DFT results

crystal & symmetry & case & method & mean distance to the nearest neighbour [Å] & mean distance from the Mn site to its 4 nearest neighbours [Å] \\
\hline
Cd$_{2}$MnS$_{3}$ & P6$_{3}$mc, hexagonal & at the lattice parameters of Cd$_{2}$ZnS$_{3}$ & HSE06 hybrid DFT & 2.466 & 2.440 \\